Simulation summary

Pt8Al (space group I4/mmm, no. 139) by PET-OMat-S (machine-learned potential) → elastic modulus C44 80.31 GPa, ν (Hill average) 0.389, polycrystalline longitudinal sound velocity 3.995 km s⁻¹, S-wave velocity of the polycrystalline material 1.702 km s⁻¹, elastic Debye temperature θD 230.4 K
Zr2CoNiSb2 (space group I-42d) by MACE-MPA-0 (machine-learned potential) → elastic modulus C44 82.38 GPa, ν (Hill average) 0.271, polycrystalline longitudinal sound velocity 5.973 km s⁻¹, S-wave velocity of the polycrystalline material 3.349 km s⁻¹, elastic Debye temperature θD 417.6 K
Hf2Ta3Nb2C7 (space group R-3m, no. 166) by SevenNet-0 (machine-learned potential) → elastic modulus C44 179.4 GPa, ν (Hill average) 0.299
Mg6In8Ga (space group R-3) by PET-MAD-S 1.6 (machine-learned potential) → elastic modulus C44 9.91 GPa, ν (Hill average) 0.397, polycrystalline longitudinal sound velocity 3.152 km s⁻¹, S-wave velocity of the polycrystalline material 1.304 km s⁻¹, elastic Debye temperature θD 153.5 K
ScCuSe2 (space group P-3m1) by DFT (PBEsol) → elastic modulus C44 31.01 GPa, ν (Hill average) 0.319, polycrystalline longitudinal sound velocity 4.741 km s⁻¹, S-wave velocity of the polycrystalline material 2.442 km s⁻¹, elastic Debye temperature θD 307.8 K
AgAl8 (space group I4/mmm, no. 139) by EAM (force field) → elastic modulus C44 30.02 GPa, ν (Hill average) 0.361, polycrystalline longitudinal sound velocity 5.807 km s⁻¹, S-wave velocity of the polycrystalline material 2.708 km s⁻¹, elastic Debye temperature θD 355.5 K
Ir3CuAl4 (space group P4/mmm, no. 123) by MACE-MPA-0 (machine-learned potential) → elastic modulus C44 117.1 GPa, ν (Hill average) 0.317, polycrystalline longitudinal sound velocity 5.494 km s⁻¹, S-wave velocity of the polycrystalline material 2.843 km s⁻¹, elastic Debye temperature θD 398.1 K
Al4PAs3 (space group P3m1, no. 156) by PET-OMat-S (machine-learned potential) → elastic modulus C44 34.90 GPa, ν (Hill average) 0.249, empirical-model Hv 6.237 GPa, polycrystalline longitudinal sound velocity 6.114 km s⁻¹, S-wave velocity of the polycrystalline material 3.535 km s⁻¹, elastic Debye temperature θD 411.8 K